Q: What does LDA give for Mn4Co8Al2SnSi (space group C2/m) (remark: doubtful: it includes the strain energy of another functional's geometry)?
A: The E_f is -0.27 eV per atom.

Task: estimate the TPSS result for Bi3Sb5O14 (space group P1) (remark: doubtful: it includes the strain energy of another functional's geometry).
Answer: E_f -1.27 eV per atom

Task: estimate the PET-MAD-S 1.6 (machine-learned potential) result for Ti6GaN (space group R-3).
Answer: E_f -0.64 eV per atom

Q: What does r2SCAN give for Mg6SiCTe2 (space group Fm-3m)?
A: The E_f is -0.34 eV per atom.